Computed values

With GGA-PBEsol, we obtain for the (101) surface of Hf3Ge2 (space group P4/mbm) (8.1 Å film) a WF of 3.91 eV. Calculations on the (111) ordered Ba₀.₅Sr₀.₅ surface (space group Fd-3m, #227) (11.0 Å thin film) with r²SCAN yield a WF of 2.50 eV. With N12, we obtain for the (100) TaNiGe surface (space group Pnma, #62) (9.3 Å thin film) a WF of 4.51 eV. With r2SCAN+rVV10, we obtain for a sheet of SbSe (space group C2/m) (1 layer) (remark: doubtful) a WF of 4.70 eV.